According to ωB97X-D3(BJ), gas-phase silyl group transfer between NbI5 and Si2H6 producing Nb(SiH3)I4 and SiH3I has a r(Nb–Si) for the bond formed in the first product of 2.61 angstrom, a Mayer bond order (MBO) of the newly formed Nb–Si bond in the first product of 0.93, a net atomic charge of Nb in the first product by Hirshfeld partitioning of 0.41 e, a length of the new silicon–iodine bond in the second reaction product of 2.42 angstrom, a Mayer bond order (MBO) of the newly formed Si–I bond in the second product of 1.14 and a charge on the silicon centre in the second product by Hirshfeld partitioning of 0.28 e.
At the transition-state theory on ωB97M(2)//ωB97M-V level, the gas-phase reaction NiCl2 + H2 → NiHCl + HCl (remark: not checked against measurements; the saddle lies below the separated products; the program warned about an electronic state; oxidative addition wasn't searched) shows a log10 k_eff (s⁻¹) per molecule at 100 Pa co-reactant pressure and 200 °C of -7.2, a log10 k_eff (s⁻¹) per molecule at 100 Pa co-reactant pressure and 300 °C of -4.9 and a log10 k_eff (s⁻¹) per molecule at 100 Pa co-reactant pressure and 400 °C of -3.4.
According to transition-state theory on optB88-vdW//r2SCAN+rVV10, the reaction MoCl5 → MoCl4* + Cl* at a full inhibitor layer of trimethoxy(phenyl)silane (bound by SiPh(OMe)3 → SiC8H11O2* + CH3O*; 1.1 per nm²) on pristine TiN(100) (1.78 nm² cell, gas at 10 Pa) (remark: not checked against measurements; its electronic state is in doubt; with estimated vibrations) has an Arrhenius activation energy referenced to the adsorbed state at 400 °C of 0.95 eV, a lg(k/s⁻¹) for the reaction starting from the adsorbed state, 400 °C of 6.1, a lg(k_rev/s⁻¹), T = 400 °C of 8.6 and a log₁₀ of the forward reaction rate per surface site (s⁻¹) at 400 °C, back reaction ignored of 4.1.
At the r2SCAN on PBEsol geometries level, amorphous-phase Cu65N35 (melt-quenched) (remark: some light atoms bonded to each other; partly a metal with trapped N2 molecules; its elements have begun to separate, so it may depend on the cell's size; not fully relaxed; a learned potential made the glass) shows a Fermi-level density of states of 0.19 states/(eV atom).
At the transition-state theory on ωB97M-V//r2SCAN+rVV10 level, the reaction MoF6 → MoF5* + F* on amorphous WO3 with 4.1 OH per nm² (a model of tungsten's native oxide) (1.46 nm² cell, gas at 10 Pa) (remark: r2SCAN+rVV10 missed its lab check on sticking probabilities; from a constrained structure, not a true saddle; one patch of a glass that a learned potential made; with estimated vibrations) shows a lg(k_rev/s⁻¹), T = 250 °C of 10.9 and a log₁₀ of the forward reaction rate per surface site (s⁻¹) at 250 °C, back reaction ignored of 4.2.
According to transition-state theory on HSE06-D3(BJ)//r2SCAN+rVV10 with a ωB97M-V cluster correction, the etch step (*Ge)3GeCl + H(g) → (*Ge)2GeHCl + *Ge• (H• breaking the Ge-Ge back bond) on Ge(111), with one Cl on each top Ge atom (1.25 nm² cell) (remark: r2SCAN+rVV10 missed its lab check on barriers; semilocal DFT tends to lower or remove radicals' barriers; the saddle may be that of another motion) has a log10 of the reaction rate per free site (s⁻¹) from the gas at 1 Torr and 25 °C of 0.9, a log10 of the reaction rate per free site (s⁻¹) from the gas at 1 Torr and 250 °C of 2.7 and a log10 of the reaction rate per free site (s⁻¹) from the gas at 1 Torr and 600 °C of 3.7.
At the B2GP-PLYP-D3(BJ)//ωB97X-D3(BJ) level, gaseous EtCOMe (name: 2-butanone) shows a vertical IE of 9.64 eV and a first adiabatic ionization energy of 9.47 eV.
According to r2SCAN+rVV10//rev-vdW-DF2, ring opening of adsorbed cyclo[C(C)CCHCHCH] to CCHCHCHCC* on Rh(211) (remark: the same calculation in rev-vdW-DF2 missed its lab check; the slab's lower magnetic state isn't used) has an energy barrier for the surface reaction from the adsorbed initial state of 0.74 eV.
According to HSE06 ΔSCF on r2SCAN+rVV10 geometries, an N atom (bonded to 3 H, and to Si of the surface) of intact adsorbed NH3 on dried amorphous SiO2, with strained, exposed Si and 1.4 free OH per nm² (coverage 0.69 per nm²) (remark: not checked against measurements; one small patch, and a learned potential made the glass; the surface is metastable, as it has a lower form) has a ΔBE(N 1s) vs. gas-phase NH3 (reference N bonded to 3 H) of 2.94 eV.
According to PBEsol + non-self-consistent spin-orbit coupling, a free-standing (100) nanofilm (thickness 1.18 nm) of Pt in Fm-3m (6 atomic layers, 300 K, current along [011]) (remark: not checked against measurements) has a Sharvin conductance per unit width with EF shifted by -0.2 eV of 21.7 G₀/nm, a Sharvin conductance per unit width with EF shifted by -0.1 eV of 21.4 G₀/nm, a Sharvin conductance per unit width with EF shifted by +0.1 eV of 18.9 G₀/nm and a Sharvin conductance per unit width with EF shifted by +0.2 eV of 18.2 G₀/nm.
According to HSE06 on r2SCAN+rVV10 geometries, P21/c ZrO2 with 12.5% of the cations replaced by Y and 12.5% by Nb (stress-free, one quasi-random Zr24Y4Nb4O64 cell) (remark: not checked against measurements) has a highest occupied state relative to that of the ferroelectric Pca2_1 phase (anion alignment) of -0.02 eV and a CBM relative to the polar Pca21 phase's CBM, anion-aligned of -0.22 eV.
At the DFT-LDA level, zinc blende GaN with Zn on 12.5% of the cation sites and Mo on 4.17% of the cation sites (stress-free, one quasi-random Ga40Zn6Mo2N48 cell) (remark: not checked against measurements) shows an a of 4.480 angstrom.
According to harmonic transition-state theory on rev-vdW-DF2, AlH2Cl(a) → AlHCl(a) + H(a) on the Mo(110) facet (remark: this method missed its lab check on barriers) has a log₁₀ of the forward rate constant kf (s⁻¹) at 200 °C of 12.6, a log₁₀ of the forward rate constant kf (s⁻¹) at 300 °C of 12.7, a log₁₀ of the forward rate constant kf (s⁻¹) at 400 °C of 12.7, a log10 of the reverse rate coefficient in s⁻¹ per surface site at 300 °C, for unit coverages of the reacting species of 10.0 and a reactive sticking coefficient at 300 °C (log10) of 0.0.
At the r2SCAN meta-GGA level, a free-standing 1.06 nm diameter [010] nanowire of RhSi in Pnma (20 atoms per repeat, as Rh10Si10) (remark: not checked against measurements; partly reconstructed from the ideal cut) shows an excess energy with respect to bulk at 0 K of 0.759 eV/atom and an excess energy per unit nominal surface area at 0 K of 2.36 J/m^2.
At the r2SCAN with semicore states level, a Zn atom (bonded to 5 O at 1.96 to 2.40 Å) in amorphous InGaZnO4 generated with a cooling rate of 3 K/ps (defect-free, quenched sample 2) (remark: such values missed their lab check; a learned potential made the glass) shows a C_Q(⁶⁷Zn) of -28.7 MHz.
At the optB88-vdW//r2SCAN+rVV10 level, the reaction C4H4N* + H2 → pyrrole + H* at a full inhibitor layer of pyrrole (bound by pyrrole + OH* → C4H4N* + H2O; 2.7 per nm²) on amorphous Al2O3 with 7.2×10¹⁴ OH/cm² (1.11 nm² cell) (remark: r2SCAN+rVV10 missed its lab check on layers' densities and losses; a higher saddle may lie on the way; one patch of a glass that a learned potential made; the slab has a lower form) shows a ΔE‡ (from the adsorbed state) of 1.85 eV and an ETS − E(separated reactants) of 1.72 eV.
At the CCSD(T)//ωB97X-D3(BJ) level, dissociative ionization of gaseous AlCl2(OSiH3) to AlCl2⁺ + SiH3O + 2e⁻ by electron impact (remark: not checked against measurements) shows a thermochemical threshold at 0 K of 13.64 eV.
At the r2SCAN+rVV10//rev-vdW-DF2 level, the decomposition of adsorbed BH2N(C(CH3)(NCH3))(CH3) to adsorbed N,N'-dimethylacetamidinate and adsorbed BH2 over Cu(111) (Me-amd: N,N'-dimethylacetamidinate) (remark: the same calculation in rev-vdW-DF2 missed its lab check) shows an energy barrier for the surface reaction from the adsorbed initial state of 1.11 eV and an apparent activation energy relative to the gas-phase reactant of -0.62 eV.
At the rev-vdW-DF2 level, Al(CH3)2Br(ads) → Al(CH3)2(ads) + Br(ads) on Al3Sc(111) with mixed Al/Sc termination (remark: this method missed its lab check; the saddle is mainly another motion than the bond's breaking) shows an energy barrier for the surface reaction from the adsorbed initial state of 0.20 eV and an apparent activation energy relative to the gas-phase reactant of -1.27 eV.
At the r2SCAN+rVV10 level, the reaction P=O + NH3 → P(NH2)-OH of one molecule with one P=O bond in borophosphosilicate glass (BPSG) with 3 B and 2 P atoms per 14 Si atoms (Si28B6P4O75 cell) (at one 1.45 Å bond picked as typical, with the attacked P bonded to O at 1.45, O at 1.57, O at 1.57 and O at 1.60 Å, and the double bond's O to 1 P) (remark: this method missed its lab check on reaction energies; the glass is a bond-switching model) shows a Gibbs free energy of reaction at 25 °C with each gas at 1 bar of 1.28 eV, a Gibbs free energy of reaction at 400 °C with each gas at 1 bar of 1.93 eV and a Gibbs free energy of reaction at 900 °C with each gas at 1 bar of 2.75 eV.
At the r2SCAN-D4//ωB97X-D3(BJ) level, the gas-phase dissociative ionization e⁻ + CuO2 → CuO + O⁺ + 2 e⁻ (remark: not checked against measurements; the double hybrid and the other functionals disagree; a ground state's spin is unsure) shows a thermochemical threshold at 0 K of 17.03 eV.
At the ωB97M-V//ωB97X-D3(BJ) level, the formation of the SnCl⁺/O⁻ ion pair in electron collisions with free SnOCl molecules (remark: not checked against measurements) shows a thermochemical threshold at 0 K of 9.06 eV.
According to DFT-LDA, yttrium-doped wurtzite Ga0.75Sc0.25N (16.7% of cation sites) (stress-free, one quasi-random Ga28Sc12Y8N48 cell, single domain) (remark: not checked against measurements) has a piezoelectric constant e33 of 2.46 C/m², a piezoelectric constant e31 of -0.65 C/m², a piezoelectric constant e15 of -0.30 C/m² and an e31,f of -2.34 C/m².
According to r2SCAN-D4/SMD//B3LYP-D4, the aqueous-phase hydrolysis of the Ga-P linkage by H3O⁺ in the Ga(OH)2(H2O)-PH2 cluster representing GaP (2 further explicit waters, etchant at 1 mol/L, hydrolysis) (remark: this method missed its lab check; includes the metal's uptake of water; the metal may hold too few waters) has a Gibbs free energy of the reactant complex relative to the separated reactants at 25 °C of -31.4 kJ mol⁻¹, a Gibbs energy of the first transition state relative to the separated reactants (3 H transfers, 25 °C) of 23.5 kJ/mol and a G(product complex) − G(separated reactants) at 25 °C of -19.4 kJ mol⁻¹.